Task: estimate the r2SCAN result for V$_{5}$CuO$_{12}$ [C2].
Answer: average volume per atom 13.2 Å^3/atom

Task: estimate the r2SCAN+U result for SnMn$_{3}$Li$_{24}$Cl$_{32}$ [I4/mmm] (remark: the magnetic order is undecided).
Answer: largest atomic magnetic moment 4.47 Bohr magnetons, magnetization 0.05 T and energy by which FM order is favored over the best competing order -1 meV per magnetic atom

Q: What does r2SCAN+U ΔSCF, scaled to measurement give for AlLa$_{3}$O$_{6}$ [Cmc2$_{1}$]?
A: The predicted lowest Ce³⁺ 4f → 5d excitation energy is 3.05 eV.

Task: estimate the r2SCAN result for AlTi$_{2}$C MAX phase (species: O2).
Answer: −ΔE$_{rxn}$ for O$_{2}$ uptake 10.47 eV per molecule and first-step O$_{2}$ uptake by mass 25.7 %

Task: estimate the r2SCAN result for ZrCu$_{2}$Se$_{3}$ [C2/m].
Answer: lowest E$_{f}$ (antisite pair) 1.59 eV

Task: estimate the r2SCAN result for Sc5BSe4 [C2/m].
Answer: average volume per atom 19.4 Å^3/atom

Task: estimate the r2SCAN result for Zr4Ta2C5 [R-3m].
Answer: average volume per atom 13.3 Å^3/atom

Q: What does r2SCANh give for Al$_{7}$InLa$_{8}$O$_{24}$ [R-3] (spin polarization neglected)?
A: The E$_{f}$ is -3.52 eV atom⁻¹.

Task: estimate the HSE06 result for GaAsTe [Pnma].
Answer: calculated smallest direct gap 0.94 eV and calculated E$_{g}$ (with SOC) 0.73 eV

Task: estimate the r2SCAN+rVV10 result for GaAlO3 [R32].
Answer: G 131 GPa and modulus of elasticity 335 GPa

Task: estimate the r2SCAN result for NaCaAl(PO4)(OH)F2 [P21/m].
Answer: theoretical density 3.07 g cm⁻³, E$_{hull}$ (compound itself excluded from the hull) -4 meV per atom and E$_{coh}$ 5.32 eV atom⁻¹

Task: estimate the r2SCAN result for VZn$_{7}$Cd$_{24}$O$_{32}$ [Cm].
Answer: G 20 GPa and modulus of elasticity 57 GPa

Task: estimate the r2SCAN+rVV10 result for VNb$_{2}$TaSe$_{8}$ [R3m].
Answer: average volume per atom 21.9 Å^3/atom

Task: estimate the r2SCAN+rVV10 result for the (110) facet of Cd$_{2}$GeSiAs$_{4}$ [I-4].
Answer: electron affinity χ from a semilocal functional 4.45 eV and depth of the valence band maximum below the vacuum level in semilocal DFT 5.10 eV

Task: estimate the r2SCANh result for BiSc$_{3}$O [Pm-3m] (remark: the magnetic order is undecided).
Answer: net spin moment 0.73 μB per atom

Q: What does the study of doping limits (r2SCAN+rVV10, against HSE06's band edges) give for Al$_{5}$Sb$_{3}$Te$_{3}$ [P222$_{1}$]?
A: The E$_{pin}$(p-type) − E$_{VBM}$ is 0.24 eV, the upper limit of the Fermi level under n-type doping, measured down from the CBM is 0.10 eV and the min(n-type doping limit below CBM, p-type doping limit above VBM) is 0.10 eV.

Q: What does r2SCAN give for the (101) facet of Pd$_{2}$YSi [Pnma]?
A: The surface energy σ is 1.43 J m⁻².

Task: estimate the r2SCAN result for Ga$_{11}$LuSi$_{36}$C$_{36}$N$_{12}$ [Cm].
Answer: theoretical density 4.16 g cm⁻³, E$_{hull}$ (compound itself excluded from the hull) 68 meV per atom and E$_{coh}$ 5.97 eV atom⁻¹

Task: estimate the r2SCAN+rVV10 result for AgSbSe [Pnma].
Answer: theoretical density 5.91 g cm⁻³, E$_{hull}$ (compound itself excluded from the hull) 70 meV per atom and E$_{coh}$ 2.98 eV atom⁻¹

Task: estimate the G0W0@r2SCAN (with r2SCAN's spin-orbit coupling added) result for Zr$_{2}$HfSe$_{6}$ [P-3m1].
Answer: minimum vertical band gap from one-shot GW with spin-orbit coupling 1.88 eV and calculated energy of the minimum direct gap above E$_{g}$ in G₀W₀ with SO coupling 0.76 eV

Task: estimate the r2SCAN, against HSE06's band edges result for a copper interstitial ($\mathrm{Cu_{i}}$) in ScBi$_{3}$O$_{6}$ [R-3].
Answer: depth of the donor charge transition level from the CBM 0.93 eV, acceptor charge transition level referenced to the VBM 2.54 eV and ionisation energy of the defect's deepest level with respect to the closer band edge 1.31 eV

Task: estimate the r2SCAN result for apatite-type La$_{3}$Ba$_{2}$Si$_{3}$O$_{12}$F.
Answer: electronic contribution to the dielectric constant from r2SCAN 3.28

Q: What does r2SCAN+rVV10 give for AgVP2Te6 [P1] (remark: the magnetic order is undecided)?
A: The net spin moment is 0.20 μB per atom.

Q: What does a search for hops corrected in HSE06 (with a learned potential, which alone relaxed some or all structures) give for Ba3Lu2O6 [I4/mmm] (remark: here with no correction for the supercell's size)?
A: The V_O diffusion barrier E$_{mig}$ for transport in all three directions at the HSE06 level is 2.58 eV.